- amorphous multicomponent oxide with In, Ga and Zn cations in a mole ratio of 5:1:6, O atom (bonded to 2 In and 2 Zn at 1.88 to 2.20 Å), quenched sample no. 1, free of defects: r2SCAN (remark: such values missed their lab check; a learned potential made the glass; the sign means little, as η is near 1) quadrupole coupling C_Q of ¹⁷O 2.00 MHz, field-gradient asymmetry η 0.94
- a 5-atom Ni cluster on hydroxylated α-Al2O3(0001), with 15.3 bridging OH per nm², unreacted with the surface: r2SCAN+rVV10 (remark: this method missed its lab check; may include a change of the surface itself; a much lower form may have been missed; the flat form isn't level) energy of the heaped or upright form less the flat-lying form -1.79 eV
- CH3CH(C)NCHC* dissociation to CH3C(C)NCHC* + H* at the (111) surface of nickel: RPBE//rev-vdW-DF2 (remark: not checked against measurements) reaction energy (each species adsorbed separately) -0.44 eV
- W(110) with its terrace covered by 8.0 F per nm², etch step *WOF3 + *F → WOF4(g) (the W is an adatom, and takes F from the terrace), 1.13 nm^2 surface supercell: RPBE//r2SCAN+rVV10 (remark: not checked against measurements) activation barrier 0.89 eV, reverse barrier (from an intermediate) 0.09 eV, overall barrier (largest rise from any state to a later one, desorption included) 1.34 eV
- the reaction H2* + Cl* → HCl* + H* on Cu(111): RPBE//rev-vdW-DF2 (remark: not checked against measurements) reaction energy (each species adsorbed separately) 0.57 eV
- bare Rh(111), surface Rh atom (bonded to 9 Rh, and to Ta of the adsorbate; level with the adsorbate-free surface's top heavy atom) beside intact adsorbed TaF5, coverage 1.01 per nm²: r2SCAN ΔSCF on r2SCAN+rVV10 geometries (remark: its lab check passed, but had no case like this) core-level Rh 3d5/2 binding energy (from the Fermi level, calibrated to one measured line) 306.85 eV, core-level Rh 3d5/2 binding-energy shift (relative to the substrate's own line) -0.37 eV, initial-state part of the Rh 3d5/2 shift (relative to the substrate's own line) -0.63 eV, final-state (screening) part of the Rh 3d5/2 shift (relative to the substrate's own line) 0.26 eV
- interstitial hydrogen in amorphous Ga2O3, average over 15 sites with 2 Ga around the site: HSE06 (remark: a learned potential made the glass; not checked against measurements; in r2SCAN it would probably ionise first at some sites) lowest single-hop barrier (charge -1, H moves among the metals) 1.03 eV
- substrate-free 1L h-BN with one adsorbed Bi atom: HSE06 most stable charge with Fermi level in mid gap 0.00 e, highest stable charge 1 e, lowest stable charge -1 e
- bixbyite diindium trioxide (Ia-3), fluorine–fluorine defect pair (F_{O}–F_{i}), charge 0, atom: F with 3 In at 2.16 to 2.37 Å, 1 F at 2.38 Å and 4 O at 2.45 to 2.70 Å, part of the defect: HSE06 ΔSCF on r2SCAN geometries (remark: such values missed their lab check, which had only other elements) core-level F 1s binding-energy shift (relative to F on O's site at charge +1) -1.69 eV
- Si0.5Ge0.5(100)-(2×1) with one F per dimer atom, etch step H(g) → H (on its neighbour Si), with the surface's Ge-Si parted (the first reaction of H• near the Ge-Si back bond of (*Si)2GeF2; once the site has reacted with 1 F2), at a site where one Si atom starts bonded to Si at 2.35, Ge at 2.39, Ge at 2.39, Ge at 2.40 Å, 1.22 nm² cell: HSE06-D3(BJ)//r2SCAN+rVV10 with a ωB97M-V cluster correction (remark: not checked against measurements; one random arrangement of the alloy) reaction energy (from the separated reactants to the product) -0.96 eV
- clean Mo(110), ordered monolayer of the phosphonic acid C18H39O3P (R-PO(OH)2 → RPO3* + H2, R = octadecyl), areal density 4.77 nm⁻², 1-molecule supercell: rev-vdW-DF2 (remark: this kind of calculation missed its lab check) monolayer thickness (from the uncoated surface's top atom to the molecules', not counting H) 22.1 Å
- aqueous [Co(C2H4NO2)(H2O)4]²⁺, octahedral, singlet, ligand bound by 1 amine N and 1 carboxyl O; ligand, in any protonation state: glycinate: ωB97M-V/SMD//B3LYP-D4 with no outer waters Wiberg bond order from Co to the ligand's carboxyl O 0.48, Wiberg bond order from Co to the ligand's amine N 0.51, lowest Wiberg bond order from Co to water 0.27, highest Wiberg bond order from Co to water 0.34